Calculated properties

Q: What does optB88-vdW give for a 2D sheet of monoclinic ZrPt2S2Se4 in Cm (4-layer slab) (remark: doubtful)?
A: The electron affinity is 5.0 eV.

Q: What does r²SCAN+D3(BJ) give for the hexagonal scandium polonide (11-20) surface in P6_3/mmc (thickness t = 8.0 Å)?
A: The electron affinity is 3.5 eV.

Task: estimate the r²SCAN result for the rhombohedral In3Al2PSb4 (11-20) surface in R3m (thickness t = 4.4 Å).
Answer: electron affinity 3.6 eV

Q: What does LDA give for the orthorhombic calcium zirconate (010) surface in Cmcm (thickness t = 5.2 Å)?
A: The electron affinity is 1.7 eV.

Task: estimate the GGA-PBEsol result for the (11-20) surface of CuGeAsSe in R3m (7.9 Å film).
Answer: electron affinity 4.8 eV

Q: What does LDA give for a sheet of Janus SnSSe in P3m1 (5 layers) (remark: doubtful)?
A: The electron affinity is 6.4 eV.

Q: What does HSEsol give for the monoclinic Ca2WO5 (001) surface in C2 (thickness t = 5.4 Å)?
A: The electron affinity is 1.4 eV.

Q: What does HSE give for the monoclinic scandium niobate (110) surface in C2/m (thickness t = 11.1 Å)?
A: The electron affinity is 2.9 eV.

Task: estimate the GGA-PBEsol result for the monoclinic zirconium titanate (001) surface in P2_1 (thickness t = 5.1 Å).
Answer: electron affinity 1.9 eV

Task: estimate the TM result for the orthorhombic YTaN2O (110) surface in Pnma (thickness t = 9.2 Å).
Answer: electron affinity 3.4 eV

Task: estimate the r²SCAN+rVV10 result for Br_Cl in a sheet of CoO8Cl2 (substituted fraction x = 1/6).
Answer: electron affinity 5.8 eV

Task: estimate the r²SCAN+D3(BJ) result for the (110) surface of monoclinic HfO2 in P21/c (7.2 Å film).
Answer: electron affinity 1.8 eV
Experiment gives HfO2 (phase not stated) an electron affinity of 2.7 eV.

Task: estimate the vdW-DF-cx result for the triclinic RbSbS2 (010) surface in P-1 (thickness t = 9.2 Å).
Answer: electron affinity 2.8 eV

Task: estimate the GGA-PBEsol result for the perovskite LuGaO3 (001) surface in Pnma (thickness t = 10.3 Å).
Answer: electron affinity 3.6 eV

Task: estimate the MS-PBEl result for the rhombohedral bismuth selenide (0001) surface in R-3c (thickness t = 13.0 Å).
Answer: electron affinity 3.8 eV

Task: estimate the vdW-DF3-opt2 result for the cubic calcium fluoride (311) surface in Fm-3m (thickness t = 16.3 Å).
Answer: electron affinity 2.0 eV